At the AM05 level, the neutral Y vacancy (site 3 of 3) in Y5HfN6 (No. 12) (36-atom cell) shows a density of states within about 0.4 eV of the Fermi energy of 0.076 states/eV per atom.
According to BEEF-vdW, Pb on the In site in AuAg3In (No. 160) (1 in 7) has a density of states within about 0.4 eV of the Fermi energy of 0.297 states/eV per atom.
At the HSE06 level, Mg on the Ca site in Ca3YAu4 (No. 229) (1 in 12) shows a density of states within about 0.4 eV of the Fermi energy of 0.552 states/eV per atom.
At the optB88-vdW level, Ru3CoAl4 (P4/mmm) shows a density of states within about 0.4 eV of the Fermi energy of 0.702 states/eV per atom.
According to r2SCAN, Nb substituting for Sc in ScZr4In (C2/m) (1 in 6) has a density of states within about 0.4 eV of the Fermi energy of 1.083 states/eV per atom.
At the rVV10 level, Sb on the Sn site in ZrTi2SnS8 (No. 10) (1 in 4) shows a density of states within about 0.4 eV of the Fermi energy of 0.164 states/eV per atom.
At the HSE06 level, a neutral Ba vacancy in BaOsO3 (Pm-3m) (35-atom cell) shows a density of states within about 0.4 eV of the Fermi energy of 0.126 states/eV per atom, an electron spin polarization in an energy window around EF of -97.34 % and a maximum local spin moment of 1.283 μ_B.
At the LDA level, O on the N site in molybdenum mononitride (No. 194) (25% O) shows a density of states within about 0.4 eV of the Fermi energy of 0.597 states/eV per atom.
According to HSE06, O on the F site in barium hexafluororhodate(IV) (No. 166) (1 in 18) has a density of states within about 0.4 eV of the Fermi energy of 0.000 states/eV per atom, a total magnetization of the cell of 4 μ_B and a maximum local spin moment of 0.875 μ_B.
According to HSE06, the neutral W vacancy (site 1 of 3) in TaNbW6 (No. 65) (32-atom cell) has a density of states within about 0.4 eV of the Fermi energy of 0.418 states/eV per atom.
According to r2SCAN, Ti on the Hf site in ScHfZr6 (No. 38) (1 in 4) has a density of states within about 0.4 eV of the Fermi energy of 0.892 states/eV per atom.
At the PBEsol+SOC level, In3Au (No. 225) shows a density of states within about 0.4 eV of the Fermi energy of 0.423 states/eV per atom.
According to LDA, K on the Sr site in Ba2SrTaO6 (No. 14) (1 in 4) has a density of states within about 0.4 eV of the Fermi energy of 1.018 states/eV per atom.
According to r2SCAN, Ni on the Cu site (4-fold site) in Ca2MgCu3As4 (No. 115) (1 in 12) has a density of states within about 0.4 eV of the Fermi energy of 0.202 states/eV per atom.
According to r2SCAN+SOC, neutral antisite Si on the Ge sublattice in Ti3TaGe2Si6 (No. 21) (24-atom cell) has a density of states within about 0.4 eV of the Fermi energy of 0.270 states/eV per atom.
According to r2SCAN+SOC, a neutral Mg-on-Pt antisite (next to 4 Mg and 8 Pt) in MgPt2 (I41/amd) (24-atom cell) has a density of states within about 0.4 eV of the Fermi energy of 0.416 states/eV per atom.